Crystal & Space group & System & Method & Remark & Result \\
\hline
RuPdP & F4̄3m & Co_Pd defect, substitution level 1/8 & DFT (PBEsol) & - & D(E) averaged from about 0.4 eV below to about 0.4 eV above EF 0.504 states/eV per atom \\
Zr₄C₂SbS & P6̄m2 & Sc_Zr defect (site 1 of 2), substitution level 1/16 & DFT-LDA & - & D(E) averaged from about 0.4 eV below to about 0.4 eV above EF 0.400 states/eV per atom \\
Ta₃Ru & P4/mmm & - & DFT-LDA & - & D(E) averaged from about 0.4 eV below to about 0.4 eV above EF 0.587 states/eV per atom \\
WAlN₂ & P3m1 & neutral W_Al defect (site 1 of 2), 32-atom host supercell & DFT (PBEsol) & - & D(E) averaged from about 0.4 eV below to about 0.4 eV above EF 0.241 states/eV per atom \\
TiMoB₄ & P6/mmm & - & DFT (r2SCAN) & - & D(E) averaged from about 0.4 eV below to about 0.4 eV above EF 0.337 states/eV per atom \\
Al₈C₃N₄ & R3̄m & Sb_Al defect (next to 3 C), substitution level 1/24 & DFT-LDA & - & D(E) averaged from about 0.4 eV below to about 0.4 eV above EF 0.115 states/eV per atom \\
Sr₂PdAuIn₄ & Amm2 & Pt_Pd defect, substitution level 1/4 & SCAN+rVV10 & - & D(E) averaged from about 0.4 eV below to about 0.4 eV above EF 0.382 states/eV per atom \\
HfZrPd₂Ge₄ & P4mm & - & vdW-DF2 & - & D(E) averaged from about 0.4 eV below to about 0.4 eV above EF 0.545 states/eV per atom \\
Be₂Nb₃ & P4/mbm & substitutional vanadium impurity at the niobium site (12-fold site), substitution level 1/18 & HSE12 & - & D(E) averaged from about 0.4 eV below to about 0.4 eV above EF 0.691 states/eV per atom \\
BaSrNi₄Zn₆ & Amm2 & - & DFT (r2SCAN) & - & D(E) averaged from about 0.4 eV below to about 0.4 eV above EF 0.532 states/eV per atom; SrNi₂Zn₃–BaNi₂Zn₃ mixing energy (Cmcm endmembers as reference) 5.072 meV atom⁻¹ \\
Zr₂Br₅Cl & Amm2 & neutral V_Cl defect, 32-atom host supercell & rVV10 & - & D(E) averaged from about 0.4 eV below to about 0.4 eV above EF 0.720 states/eV per atom \\
NaPdTl2F6 & I4/mmm & - & rev-vdW-DF2 & - & D(E) averaged from about 0.4 eV below to about 0.4 eV above EF 0.319 states/eV per atom \\
LaNiO3 & R-3c & Sr substituting for La, 1 in 8 & DFT (r2SCAN) & - & D(E) averaged from about 0.4 eV below to about 0.4 eV above EF 0.106 states/eV per atom; spin polarisation of the electronic states near the Fermi level 82.22 %; total magnetic moment per cell 7 μB; max. atomic spin moment ms 0.926 μB \\
Y₄PtAl₃ & Pmm2 & - & r2SCAN+SOC & - & D(E) averaged from about 0.4 eV below to about 0.4 eV above EF 0.762 states/eV per atom \\
Ru₆NiAl₇ & R3̄ & Hg_Al defect (next to 2 Ni and 6 Ru), substitution level 1/14 & hybrid DFT (HSE06) & - & D(E) averaged from about 0.4 eV below to about 0.4 eV above EF 0.378 states/eV per atom \\
RhCo6Ni2Al3 & Fmmm & neutral Al-on-Co antisite (next to 4 Al, 4 Co, 2 Ni and 2 Rh), 36-atom cell & DFT (PBEsol) & doubtful: it relaxed to a cell whose proportions differ from the given one's by over 8% & D(E) averaged from about 0.4 eV below to about 0.4 eV above EF 1.133 states/eV per atom; spin polarisation of the electronic states near the Fermi level -47.04 %; total magnetic moment per cell 23.18 μB; max. atomic spin moment ms 1.333 μB \\